Calculated properties

At the phonons alone in PBEsol, at 300 K level, CaHg3 (space group P63/mmc) shows an electron mean free path at room temperature of 6.7 nm. According to phonons alone in PBEsol, at 300 K, LiMg4In (space group Amm2) has an electron mean free path at room temperature of 16.3 nm. According to phonons alone in PBEsol, at 300 K, Li2ZnAl (space group F-43m) has an electron mean free path at room temperature of 18.5 nm. At the phonons alone in PBEsol, at 300 K level, TiRuB (space group P-62m) shows an electron mean free path at room temperature of 4.7 nm. At the phonons alone in PBEsol, at 300 K level, cobalt digermanide (space group Fm-3m) shows an electron mean free path at room temperature of 5.9 nm. According to phonons alone in PBEsol, at 300 K, SrIn2 (space group P63/mmc) has an electron mean free path at room temperature of 22.6 nm. According to phonons alone in PBEsol, at 300 K, SrPtSi3 (space group I4mm) has an electron mean free path at room temperature of 8.6 nm. According to phonons alone in PBEsol, at 300 K, Mg2Ti2C (space group P-3m1) has an electron mean free path at room temperature of 11.3 nm. At the phonons alone in PBEsol, at 300 K level, CaBi2 (space group Cmcm) shows an electron mean free path at room temperature of 7.9 nm. At the phonons alone in PBEsol, at 300 K level, Pd5SiBi (space group P4/mmm) shows an electron mean free path at room temperature of 8.1 nm. According to phonons alone in PBEsol, at 300 K, ScNi2Zn (space group Fm-3m) has an electron mean free path at room temperature of 5.1 nm. According to phonons alone in PBEsol, at 300 K, Y2NH2 (space group P-3m1) has an electron mean free path at room temperature of 7.5 nm. According to phonons alone in PBEsol, at 300 K, LiPt2In (space group I4/mmm) has an electron mean free path at room temperature of 26.1 nm. At the phonons alone in PBEsol, at 300 K level, Pt2CuIn (space group I4/mmm) shows an electron mean free path at room temperature of 30.0 nm. At the phonons alone in PBEsol, at 300 K level, LiIrGa2 (space group Fm-3m) shows an electron mean free path at room temperature of 5.3 nm. At the phonons alone in PBEsol, at 300 K level, Ti4AlGeC2 (space group P-6m2) shows an electron mean free path at room temperature of 10.9 nm. According to phonons alone in PBEsol, at 300 K, Y2CI (space group P63/mmc) has an electron mean free path at room temperature of 5.3 nm. At the phonons alone in r²SCAN, at 300 K level, La3GaN (space group R-3c) shows an electron mean free path at room temperature of 3.8 nm. According to phonons alone in PBEsol, at 300 K, L10 PdZn has an electron mean free path at room temperature of 32.4 nm. According to phonons alone in PBEsol, at 300 K, D022 TaPt3 has an electron mean free path at room temperature of 12.3 nm. According to phonons alone in PBEsol, at 300 K, D022 hafnium trialuminide has an electron mean free path at room temperature of 16.3 nm. At the phonons alone in PBEsol, at 300 K level, Th3CdN (space group Pm-3m) shows an electron mean free path at room temperature of 5.5 nm. According to phonons alone in PBEsol, at 300 K, PtCuSn2 (space group P-3m1) has an electron mean free path at room temperature of 12.4 nm. At the phonons alone in PBEsol, at 300 K level, AuCd-type MoPt shows an electron mean free path at room temperature of 5.6 nm. At the phonons alone in PBEsol, at 300 K level, Ti2InB2 (space group P-6m2) shows an electron mean free path at room temperature of 14.9 nm. At the phonons alone in PBEsol, at 300 K level, Ti2MoTc (space group Fm-3m) shows an electron mean free path at room temperature of 3.7 nm. At the phonons alone in PBEsol, at 300 K level, Pd5InSi (space group P4/mmm) shows an electron mean free path at room temperature of 18.8 nm. At the phonons alone in PBEsol, at 300 K level, ScWTcOs (space group F-43m) shows an electron mean free path at room temperature of 43.2 nm. According to phonons alone in PBEsol, at 300 K, Ti3ZnB4 (space group Pmmm) has an electron mean free path at room temperature of 18.0 nm. According to phonons alone in PBEsol, at 300 K, Li3PdTl2 (space group P4/mmm) has an electron mean free path at room temperature of 9.5 nm. At the phonons alone in PBEsol, at 300 K level, Zr6CuTe2 (space group P-62m) shows an electron mean free path at room temperature of 6.2 nm. According to phonons alone in PBEsol, at 300 K, K5Li5Sb2 (space group P-3m1) has an electron mean free path at room temperature of 23.3 nm.